Computed values

crystal  space group  system  functional  remark  result
bare Al(111) following bromine adsorption, 1.2 × 10¹⁴ cm⁻² Br added  -  removal of one surface atom as AlBr(g), 0.83 nm² cell  rev-vdW-DF2//r²SCAN+rVV10  not checked against measurements; an upper bound  removal energy (at the easiest site found, with any ligands taken from the surface) 2.23 eV
gaseous [Nb(OH)5]2  -  -  PBE0-D3(BJ)  -  dipole moment 0.01 D; HOMO energy -8.61 eV; theoretical HOMO-LUMO gap 7.01 eV; zero-point energy 365.3 kJ/mol; standard entropy at 298 K 560 J/(mol K); harmonic wavenumber of the strongest infrared band 3468 cm-1
single gas-phase pair of neutral C and Ta atoms  -  lowest electronic state found, head-on collision, by centre-of-mass energy  scalar-relativistic Hartree-Fock  not checked against measurements; lacks spin-orbit coupling, which matters here  distance of closest approach (at 1 eV) 1.433 Å; distance of closest approach (at 3 eV) 1.376 Å; distance of closest approach (at 10 eV) 1.236 Å; distance of closest approach (at 30 eV) 1.061 Å; distance of closest approach (at 100 eV) 0.840 Å
a-InGaZnO4 at a low density of 4.75 g/cm³  -  In atom (bonded to 4 O; 3.88 Å from the defect) at interstitial H (charge -1; as a hydroxyl; nearest metals Zn at 2.6 Å, In at 2.8 Å, In at 2.8 Å, Zn at 2.9 Å and Zn at 3.1 Å)  r²SCAN  not checked against measurements; a learned potential made the glass; it may ionize in a larger cell; metals trap two of the electrons, and in HSE06 such forms are almost never as stable as charge +1; without the cell's charged background, about 0.2 eV higher per unit of positive charge; with the core hole its sign may differ  initial-state In 1s binding-energy shift (relative to its element's mean in the defect-free film) 0.19 eV; initial-state In 1s binding-energy shift (relative to the same atom without the defect) -0.03 eV
Si(111), with one H on each top Si atom  -  etch step (*Si)2SiF2 + HF(g) + H2O(g) → (*Si)SiF3 + *SiH + H2O(g) (HF breaking the Si-Si back bond, with H2O as the proton's relay; once the site has reacted with 1 HF), 1.15 nm² cell  RPBE//r²SCAN+rVV10  r2SCAN+rVV10 missed its lab check on barriers; a lower path may exist  activation barrier (from the adsorbed state) 1.85 eV; transition-state energy (relative to the separated reactants) 1.57 eV; reverse barrier (from the adsorbed products) 2.16 eV
gaseous TeBr4  -  name: tellurium tetrabromide  ωB97M-V without VV10//ωB97X-D3(BJ)  -  dipole moment 0.07 D
amorphous 1:1:4 indium-gallium-zinc oxide  -  H on metal at an O vacancy holding one H (charge +1)  HSE06 on r²SCAN geometries  such values missed their lab check, which had only other elements; a learned potential made the glass; some sites include a lasting rearrangement of the glass  size of the quadrupole coupling C_Q of ²H (mean over 12 sites) 0.052 MHz; size of the quadrupole coupling C_Q of ²H (lowest of 12 sites) 0.037 MHz; size of the quadrupole coupling C_Q of ²H (highest of 12 sites) 0.098 MHz; scatter (1σ) of the size of the quadrupole coupling C_Q of ²H (over 12 sites) 0.017 MHz
polar orthorhombic (Pca21) ZrO2 with Ge on 6.25% of the cation sites and uncompensated vacancies on 3.12% of the O sites  -  stress-free, one quasi-random Zr30Ge2O62 cell, single domain, axis 1 the long one and 3 along the polarization as counted from fluorite  GGA-PBEsol  not checked against measurements; functionals disagree widely  piezoelectric constant d33 -3.4 pm/V; piezoelectric constant d33,f of a clamped film (along c) -5.94 pm/V
bare Cu(111) surface  -  reaction [C5HF6O2]* + HfCl4 → Cl* + [C5HF6O2]HfCl3* at a full inhibitor layer of hexafluoroacetylacetone (enol) (bound by Hhfac → C5HO2F6* + ½ H2; 2.7 per nm²), 1.48 nm² cell  r²SCAN+rVV10  -  reacting Hf-O distance at the transition state 1.97 Å; reacting Hf-Cl distance at the transition state 3.39 Å; reacting Cl-Cu distance at the transition state 2.40 Å
4H-silicon carbide  -  vacant C lattice site, 4H polytype, quasi-cubic (k) C site, charge +2, no free-carrier scattering, averaged over directions  PBEsol (partly with r²SCAN force constants) + T-matrix and Boltzmann transport  the same calculation in r2SCAN missed its lab check on dopants that give free carriers; the defect's scattering is probably a little low; from a small supercell, whose images affect the defect strongly; a lower structure may have been missed; this charge state may not be the stable one  lattice thermal conductivity at 300 K (1e17 defects/cm³) 423 W/(m K); lattice thermal conductivity at 300 K (1e18 defects/cm³) 404 W/(m K); lattice thermal conductivity at 300 K (1e19 defects/cm³) 318 W/(m K); lattice thermal conductivity at 300 K (1e20 defects/cm³) 171 W/(m K)
amorphous In-Ga-Zn oxide (In:Ga:Zn = 3:1:2)  -  13 O atoms (those within 4 Å of the defect) at an O vacancy holding one H (charge +1; as H on metal; the missing O was bonded to 1 In, 1 Ga and 2 Zn; nearest metals Zn at 2.0 Å, Zn at 2.0 Å, In at 2.5 Å, Ga at 2.9 Å and Ga at 3.2 Å)  r²SCAN  not checked against measurements; a learned potential made the glass; without the cell's charged background, about 0.2 eV higher per unit of positive charge  mean initial-state O 1s binding-energy shift (relative to the same atoms without the defect) 0.04 eV
amorphous HfO2 surface with an OH density of 6.7 nm⁻²  -  reaction [C4H4N]* + Hf(NMe2)4 → NMe2* + [C4H4N]Hf(NMe2)3 (Hf(NMe2)4 = tetrakis(dimethylamido)hafnium) at a full inhibitor layer of pyrrole (bound by pyrrole + OH* → C4H4N* + H2O; 3.3 per nm²), 1.19 nm² cell  rev-vdW-DF2//r²SCAN+rVV10  not checked against measurements; from a constrained structure, not a true saddle; one patch of a glass that a learned potential made; the constraint may raise the top  transition-state energy (relative to the separated reactants) 0.64 eV; activation barrier (from the adsorbed state) 1.48 eV
one Nb atom on free-standing monolayer 1H-WS2 with two S vacancies, one in each face and as close as they can be  -  where it lands, in a periodic sheet of 79 atoms  r²SCAN+rVV10  -  highest filled level relative to the vacuum (on the atom's side) -4.71 eV; lowest empty level relative to the vacuum (on the atom's side) -4.10 eV
AlMe2Cl adsorbed on a free monolayer of MoS2  -  coverage 0.72 per nm², intact  HSE06-D3//r²SCAN+rVV10  not checked against measurements  adsorption energy (against half a free [AlMe2Cl]2 molecule) -0.14 eV
MoSi2  I4/mmm  randomly placed B atoms on Si sites, 12.2 per 100 lattice sites, or 18% of the Si sites  GGA-PBEsol  -  root-mean-square displacement of the atoms from their lattice sites 0.11 Å; largest principal strain against the perfect crystal at equal volume (in any cell, uncertain by up to 2 points) 1.4 %
threefold-coordinated Si with two O and one Si neighbours and an unpaired dangling bond, near the SiO2/Si(001) interface (model 2)  -  0.9 Å into the amorphous SiO2 from interface 1, total charge 0, reaction: Si-H → bare Si + H in a nearby bond  RPBE  one path at one site in one model; more than one step, with one saddle converged; the same calculation in HSE06 missed its lab check  forward barrier 2.89 eV; reverse barrier 0.37 eV